Simulation summary

cubic VMn (space group No. 221) was studied in LDA (VWN), where its average DOS within approximately ±0.2 eV of the Fermi level equals 0.359 states/eV per atom and its mean Fermi velocity ⟨v_F⟩ equals 5.300 10⁵ m/s.

a (010)-oriented monoclinic Li2HfO3 surface (space group No. 15) (4.5 Å film) was studied in HSE06@PBE, where its ionization energy equals 5.9 eV.

cubic ordered Si0.125Ge0.875 (space group No. 215) was studied in DFT (LDA), where its ΔH_mix from the Fd-3m end members Ge and Si equals 6.713 meV/atom.

L10 NiZn (space group No. 123) was studied in DFT-PBE, where its formation energy equals -0.2 eV per atom.

Within DFT (LDA), AlN is found to have a calculated smallest direct gap of 4.583 eV. Experiment gives AlN (P63mc) a band gap of 6.2 eV (adamantine, 300 K).

a (110)-oriented tetragonal NbN surface (space group No. 109) (4.1 Å film) was studied in DFT-PBE, where its electron work function equals 2.4 eV. As measured, NbN (phase not stated) has a work function of 3.92 eV.

A neutral Sn-on-Ge antisite defect in orthorhombic GeSiCSn (space group No. 31) (32-atom cell) was studied in DFT-PBEsol, where its average outward breathing displacement of the defect's nearest neighbours equals 0.114 angstrom and its max. displacement of host atoms equals 0.149 angstrom.

A neutral In-on-Sc antisite defect (site 3 of 3) in monoclinic Sc5InN6 (space group No. 10) (24-atom cell) was studied in SCAN, where its calculated widest DOS gap near the Fermi level E_F equals 1.345 eV and its calculated occupied-unoccupied gap equals 1.345 eV.

A two-dimensional crystal of trigonal ordered GaTe0.5Se0.5 (space group No. 156) (1 layer) was studied in DFT (LDA), where its cleavage energy equals 0.2 J/m2.

a (11-20)-oriented trigonal ordered Mg0.5Zn0.5Se surface (space group No. 156) (6.1 Å film) was studied in HSE06@PBE, where its calculated smallest direct gap equals 3.464 eV.

1T-NbSe2 (space group P-3m1) was studied in LDA (VWN), where its average DOS within approximately ±0.4 eV of the Fermi level equals 0.542 states/eV per atom.

a (100)-oriented tetragonal SrHBr surface (space group No. 129) (12.5 Å film) was studied in HSE06@PBE, where its calculated band gap equals 4.7 eV.

Within RPBE, rhombohedral GeBi2Te4 (space group No. 160) is found to have a hole effective mass (harmonic mean over directions) of 0.241 m_e.

a (001)-oriented MgO surface (12.7 Å film) was studied in DFT-PBE, where its mean nearest-neighbour distance equals 2.120 angstrom, its extent of the slab's atomic coordinates along the surface normal equals 10.69 angstrom and its shortest interatomic distance equals 2.107 angstrom.

Within PW91, a (101)-oriented tetragonal HfTaO4 surface (space group No. 123) (5.8 Å film) (remark: doubtful: it includes the strain energy of another functional's geometry) is found to have a specific surface energy of 0.9 J/m2.

Within rev-vdW-DF2, monoclinic VSnSe4 (space group No. 10) is found to have a formation energy of -0.5 eV per atom.

Within MACE-MPA-0 (machine-learned potential), rhombohedral PbSnSTe (space group No. 160) (remark: doubtful: the cell is unstable against strain in DFT) is found to have a G_H of 12.90 GPa, an aggregate Young's modulus Y (VRH) of 33.41 GPa, a single-crystal elastic constant C11 of 57.96 GPa, a single-crystal elastic constant C12 of 21.78 GPa, a single-crystal elastic constant C13 of 19.58 GPa and a single-crystal elastic constant C33 of 27.07 GPa.

a (110)-oriented zinc-blende ScN surface (space group No. 216) (5.1 Å film) was studied in r²SCAN+rVV10, where its ionization energy equals 3.6 eV.

Within DFT-PBE, a Pb atom occupying an Al lattice site in rhombohedral AlBSb2 (space group No. 160) (1 in 7) (remark: doubtful: it includes the strain energy of another functional's geometry) is found to have a substitutional energy of 1.7 eV.

Within DFT-PBEsol, a (11-20)-oriented hexagonal CoNi surface (space group No. 187) (8.6 Å film) is found to have a calculated band gap of 0.0 eV.

a (001)-oriented pyrite-type RuSe2 surface (11.9 Å film) was studied in PET-MAD-S 1.6 (machine-learned potential), where its specific surface energy equals 1.1 J/m2.

Within PET-OMat-S+D3(BJ) (machine-learned potential), monoclinic Sn3S4Se2 (space group No. 8) is found to have a frequency of the lowest Γ-point optical mode (negative values denote imaginary frequencies) of 56.89 cm-1.

A Se atom occupying a P lattice site (site 2 of 3) in monoclinic Ga2BP3 (space group No. 9) (1 in 18) was studied in DFT (LDA) (remark: doubtful), where its substitutional energy equals 0.9 eV.

Within SevenNet-l3i5 (machine-learned potential), cinnabar-type CdTe is found to have a formation energy of -0.4 eV per atom. In experiments on CdTe (β, F-43m), the formation enthalpy is -100 kJ/mol.

Within PBEsol+D3(BJ), a two-dimensional crystal of rhombohedral Sb2Te3 (space group No. 166) (2 layers) is found to have an ionization energy of 4.5 eV.

Within RPBE, a neutral Cd-on-Mg antisite defect in cubic ordered Mg0.5Cd0.5Ag (space group No. 225) (32-atom cell) is found to have an average DOS within approximately ±0.4 eV of the Fermi level of 0.274 states/eV per atom.

a (110)-oriented ferroelectric NaNO2 surface (15.2 Å film) was studied in DFT-PBE, where its ionization energy equals 5.7 eV.

Within DFT (LDA), Co4Ni2PtCu5 (space group Pmm2) (remark: doubtful: it includes the strain energy of another functional's geometry) is found to have a formation energy of 0.1 eV per atom.

Within DFT (LDA), rhombohedral GaBAsSb (space group No. 160) is found to have a lattice constant a of 3.808 angstrom and a unit cell dimension c of 18.92 angstrom.

A neutral Zn vacancy (site 2 of 2) in HgZn2S3 (space group P63mc) (36-atom cell) was studied in DFT-PBE, where its average outward breathing displacement of the defect's nearest neighbours equals -0.021 angstrom and its max. displacement of host atoms equals 0.215 angstrom.

Within DFT-PBEsol, TiTaAl6 (space group P4/mmm) is found to have an average DOS within approximately ±0.4 eV of the Fermi level of 0.312 states/eV per atom.

Within DFT-PBEsol, the (11-20) surface of AlB4As5 (space group R3m) (7.0 Å film) is found to have an E_vac − E_CBM of 4.7 eV.